[DFT-PBE] Al2PAs (space group P-4m2): C33 = 114.9 GPa, C44 = 56.77 GPa, Poisson's ratio (Hill) = 0.249, Vickers hardness (empirical model) = 6.724 GPa, aggregate compressional wave velocity VP = 6.678 km/s, transverse elastic wave velocity in the polycrystal = 3.861 km/s
[DFT-r2SCAN] Na9Sn4 (space group Cmcm), ε_biax = +2% in the (001) plane: maximum distance from Na to its first-shell neighbors = 4.095 angstrom, relative change in the (001) interplanar spacing = -0.177 %
[PET-OMat-S (machine-learned potential)] C3Si2W (space group P3m1): cell volume per atom = 11 Å3/atom
[DFT (LDA)] Al4TaTi (space group Amm2): density of states within about 0.2 eV of the Fermi energy = 0.432 states/eV per atom
[DFT-PBE] As2Nb3P2Ta (space group Cm), under uniaxial strain of -0.8% in the [010] direction: strain energy = 0.716 meV per atom, applied uniaxial stress (σ > 0 for tension) = -1.704 GPa
[DFT (LDA)] Sn5GeC4 (space group Imm2) (remark: doubtful): density of states within about 0.2 eV of the Fermi energy = 0.084 states/eV per atom
[HSE06@PBE] AsO3Pb (space group Fm-3m), at p = 4 GPa: theoretical Eg (direct) = 2.100 eV
[optB88-vdW] NiSi2 (space group Fm-3m): density of states within about 0.2 eV of the Fermi energy = 0.302 states/eV per atom, average Fermi velocity = 7.124 10⁵ m/s, shear modulus (VRH average) = 44.42 GPa, modulus of elasticity (Hill average) = 119.8 GPa, C11 = 169.0 GPa, C12 = 113.9 GPa
[DFT-PBE] BiBr9Cs3Sb (space group P3m1), under uniaxial strain of +2.4% in the [1-100] direction: cell parameter a = 8.321 angstrom, cell parameter along the c axis = 9.955 angstrom, theoretical density = 4.092 g/cm³, mean distance to the closest neighbouring atom = 3.056 angstrom, shortest Bi–neighbor distance in the first coordination shell = 2.780 angstrom, maximum distance from Bi to its first-shell neighbors = 3.007 angstrom
[DFT-PBE] InPS3 (space group Immm) (remark: doubtful): lattice parameter b = 8.109 angstrom
[PBE0] orthorhombic GeS (space group Pnma), +3% biaxial strain in the (100) plane, other dimensions held: theoretical E_gap = 2.8 eV [observed: unstrained GeS (orthorhombic, Pnma): band gap 1.65 eV (direct)]
[r2SCAN+D4] InLi3O2 (space group Cmme): formation energy per atom = -1.3 eV per atom
[vdW-DF2] CdO4Zn3 (space group Amm2), ε_biax = -1% in the (001) plane: electron band mass = 0.09 mₑ
[DFT-PBEsol] Fe7Pt (space group Cmmm): density of states within about 0.2 eV of the Fermi energy = 0.657 states/eV per atom, degree of spin polarisation around EF = -10.61 %, max. atomic spin moment ms = 2.651 μB
[DFT-r2SCAN] C5Ta4Zr (space group R-3m): cell parameter a = 3.190 angstrom, cell parameter along the c axis = 39.10 angstrom, theoretical density = 12.66 g/cm³, mean distance to the closest neighbouring atom = 2.243 angstrom, shortest Ta–neighbor distance in the first coordination shell = 2.231 angstrom, maximum distance from Ta to its first-shell neighbors = 2.250 angstrom
[DFT-PBEsol] InGaSb2 (space group C222), +1.5% shear strain between [010] and [100]: density of states within about 0.4 eV of the Fermi energy = 0.408 states/eV per atom, strain energy = 0.374 meV per atom, shear stress σs = 0.328 GPa